DFT results

Within HSE06, a P_Si center (site 1 of 5) in C8 Si5 Ti3 (P3m1) (20% P doping) (remark: doubtful: the moment doesn't fit the electron count, so bands are partly filled on this k-mesh) is found to have a calculated gap between filled and empty levels of 0.000 eV, a net spin moment of the cell of 0.520 μB and a largest spin moment on one atom of 0.183 μB.
the (100) Co4 Sb2 Sc1 surface (P4_2/mnm) (film 3.6 angstroms in thickness) was studied in HSE06, where its net moment equals 1.10 μB/atom.
Within r²SCAN+D3(BJ), a neutral F interstitial in Na5HCl4 (I4/mmm) (30-atom cell) is found to have a net spin moment of the cell of 1 μB and a largest spin moment on one atom of 0.271 μB.
Within HSE12s, the (001) Si1 Sn1 surface (Fmmm) (hydrogen-terminated film, 11.0 Å thick) (remark: doubtful: this k-mesh is coarse for a metal) is found to have an electron affinity of 3.96 eV.
A Ga_Al center in Al1 Cu3 Y2 Zn4 (P-4m2) (1 in every 4 substituted) was studied in r²SCAN+SOC (remark: doubtful: it includes the strain energy of another functional's geometry), where its substitution energy equals -0.05 eV.
the (101) Cl2 Co2 O4 Sr3 surface (I4/mmm) (film 11.4 angstroms in thickness) was studied in LDA (remark: doubtful), where its density of states within about 0.2 eV of the Fermi level equals 0.643 states/eV per atom.
Within HSE06+D3(BJ), Pd1 Pt1 S1 Se3 (Cm) is found to have a calculated band gap of 0.41 eV.
Within r²SCAN+rVV10, a Te_S center (site 7 of 7) in Mg3 Pb5 S7 Se1 (Cm) (1 in every 21 substituted) is found to have a calculated gap between filled and empty levels of 0.140 eV.